Computed values

ZnAuAg$_3$ in P1, triclinic by N12 => calculated band gap 0.00 eV
Sc$_3$CoGaAl$_2$SnGe in Ima2, orthorhombic by PET-OMat-S (machine-learned potential) => lowest optical phonon at the zone centre (negative if imaginary) 96.90 cm⁻¹
Ta$_3$CoAu$_2$Zn$_6$ in Cmmm, orthorhombic by PBEsol (remark: not the ground state; without LO-TO splitting) => highest zone-center phonon frequency 211 cm-1
Ba$_2$Cu$_2$Cd$_2$Te$_5$ in P1, triclinic, P1 chemical order, 56% hetero-pairs by HSE06 => calculated band gap 1.39 eV
CsCuO in I4/mmm, tetragonal by PET-OMAD-S (machine-learned potential) => shear modulus (Hill average) 9.19 GPa, Young's modulus (Hill average) 24.78 GPa, elastic constant C11 44.03 GPa, elastic constant C12 19.48 GPa, elastic constant C13 16.79 GPa, elastic constant C33 50.50 GPa
Ba2ZrGeO6 in P4/mmm by rigid-ion Morse (force field) => bulk modulus 184 GPa
Ni$_4$ZnGaN$_2$ in P$\bar{6}$m2, hexagonal by PET-OMat-S (machine-learned potential) => shear modulus (Hill average) 49.95 GPa, Young's modulus (Hill average) 134.9 GPa, elastic constant C11 190.8 GPa, elastic constant C12 111.0 GPa, elastic constant C13 131.8 GPa, elastic constant C33 248.6 GPa
ruthenium monosilicide (RuSi) in P6$_3$/mmc, hexagonal by HSE06 (remark: doubtful) => mean Fermi velocity 2.701 10⁵ m/s
CaPdIn4 in Cmcm by r²SCAN => density of states within about 0.4 eV of the Fermi level 0.347 states/eV per atom
Mo2W2PdPt7 in Pmm2, +1.5% biaxial strain in the (001) plane by r²SCAN => lattice constant a 2.806 Å, lattice constant b 4.022 Å, lattice constant c 16.43 Å, density 18.19 g/cm³, mean distance to the nearest neighbour 2.717 Å, shortest distance from Pt to its first shell of neighbours 2.690 Å
Sr2AlNbO6 in Fm-3m, +3.6% uniaxial strain along [111], other dimensions held by AM05 => calculated band gap 2.87 eV
Sc$_5$AgSe$_8$ in I$\bar{4}$, tetragonal by r²SCAN => calculated band gap 0.88 eV
CuCd$_2$GaS$_4$ in Pmn2$_1$, orthorhombic, keeping the CuCd$_2$GaSe$_4$ lattice by r²SCAN => calculated band gap 0.56 eV
C$_6$H$_{10}$BrNPbS$_2$ in P$\bar{1}$, triclinic by HSE06+D3 => calculated band gap 4.08 eV
RuIr in P$\bar{3}$m1, trigonal by vdW-DF => volume 14.7 Å³/atom
Al$_2$Nb$_2$C$_3$ in C2/m, monoclinic by PBEsol => density of states within about 0.2 eV of the Fermi level 0.345 states/eV per atom
Lu3TiSn2N2 in P3m1 by r²SCAN => density 9.823 g/cm³, mean distance to the nearest neighbour 2.471 Å, lattice constant a 3.352 Å, lattice constant c 14.56 Å, mean distance from the Lu site to its 3 nearest neighbours 2.318 Å
NbVTi$_4$Si$_2$C$_8$ in Pm, monoclinic by r²SCAN => mean distance from the V site to its 4 nearest neighbours 1.948 Å
ScIn$_3$S$_6$ in R$\bar{3}$, rhombohedral, (10$\bar{1}$0) in-plane biaxial strain of +1%, no out-of-plane cell relaxation by PBEsol (remark: doubtful) => hole mass (harmonic mean over directions) 0.878 m_e
neptunium monophosphide (NpP) in Fm$\bar{3}$m, cubic by r²SCAN => net magnetic moment 1.90 μB/atom
Y$_6$FeSb$_2$ in P$\bar{6}$2m, hexagonal by HSE06 (remark: doubtful: it includes the strain energy of another functional's geometry) => formation energy -0.63 eV/atom
Ag$_2$ZnSiO$_4$ in Pc, monoclinic, -0.8% equibiaxial strain in (001) by PET-MAD-S 1.6 (machine-learned potential) => energy relative to the unstrained cell 0.484 meV/atom, mean in-plane stress, positive in tension -0.755 GPa
Li$_2$PbGeS$_3$Se in Cmc2$_1$, orthorhombic, Cm chemical order, 39% hetero-pairs by N12-SX => calculated band gap 3.00 eV
Mg4ZnSeTe4 in R3m by HSE06 => calculated band gap 2.45 eV